Compound  Symmetry  System  Functional  Remark  Result
MgO  -  vacancy-nitrogen pair (V_O–N_O), charge +2, spin 1/2, about C2 symmetry, nucleus: Mg with 5 O at 2.08 to 2.13 Å and 1 N at 2.22 Å, 2.22 Å from the atom with the most spin, mean of 2 alike  r2SCAN on HSE06 geometries  the sign means little, as η is near 1  quadrupole coupling eQVzz/h of ²⁵Mg 1.46 MHz
monoclinic HfO2 (-111) surface after fluorination (18.3 × 10¹⁴ F atoms/cm²)  -  surface Hf atom (bonded to 4 F and 4 O; 2.2 Å below the adsorbate-free surface's top heavy atom) beside intact adsorbed CF3COOH, coverage 0.76 per nm²  HSE06 ΔSCF on r2SCAN+rVV10 geometries  its lab check passed, but had no case like this; the surface is metastable, as it has a lower form; a bond of the surface opens; less sure for a transition metal in a compound  core-level Hf 4f7/2 binding-energy shift (relative to the substrate's own line) 0.99 eV
Si0.25Ge0.75(001)-2×1:H (termination intact outside the reaction site)  -  band of the antisymmetric Si-B stretch of BH2 bonded to two Si (mixed with the motion of the slab's own bonds; one mode per cell) at the reacting site after the step B2H6(g) → BH3* + BH3(g) (at the two atoms of one dimer (bare Si and bare Si)), 2.5 nm² cell  GGA-PBEsol  not checked against measurements; the product may have lower forms; rough, from few k-points  infrared intensity (per cell, summed over both in-plane directions) 53 km/mol
aqueous cleavage of the Si-Si bond of SiH2(NH2)-SiH3 (a cluster model of silicon-rich nitride) by OH⁻  -  3 further explicit waters, etchant at 1 mol/L, associative path  PBE0-D3(BJ)/SMD//B3LYP-D4  this method missed its lab check  Gibbs energy of the product complex relative to the separated reactants (25 °C) -78.7 kJ/mol
gaseous InMe(tBu)  -  name: (tert-butyl)(methyl)indium  binary-encounter-Bethe (BEB) theory on Hartree-Fock orbitals with an ωB97M-V threshold  this method missed its lab check  peak total electron-impact ionization cross section 18.4 Å²
WC  P-6m2, No. 187  substitutional zinc on the tungsten site  r²SCAN  not checked against measurements  solution energy (against bulk Zn and bulk W) 4.81 eV
amorphous Ga-Zn oxide (Ga:Zn = 5:1)  -  O atom (bonded to 3 Ga; 2.60 Å from the defect) at an O vacancy with one H 3.9 Å away (charge -1; as H on metal; the missing O was bonded to 2 Ga and 2 Zn; the metals nearest to the vacant site are Ga at 1.4 Å, Ga at 1.7 Å, Ga at 2.1 Å, Ga at 3.0 Å and Ga at 3.6 Å)  LAK on r2SCAN geometries  such values missed their lab check; a learned potential made the glass; metals trap two of the electrons; the sign means little, as η is near 1  quadrupole coupling C_Q of ¹⁷O 4.50 MHz
homogeneous gas-phase protolytic reaction between SiHCl3 and CH3C(O)OH producing SiHCl2OC(CH3)(O) and HCl  -  -  ωB97M-V//ωB97X-D3(BJ)  -  reaction enthalpy at 298 K -2.1 kJ/mol; Gibbs energy of reaction at 100 °C and 1 bar 3.9 kJ/mol; Gibbs energy of reaction at 200 °C and 1 bar 5.8 kJ/mol; Gibbs energy of reaction at 300 °C and 1 bar 7.7 kJ/mol; Gibbs energy of reaction at 400 °C and 1 bar 9.5 kJ/mol